Calculated properties

ZnCdSSe (I212121) by DFT-PBE => mixing enthalpy with respect to P$\bar{4}$m2 Cd$_{2}$SSe and P$\bar{4}$m2 Zn$_{2}$SSe 5.511 meV atom⁻¹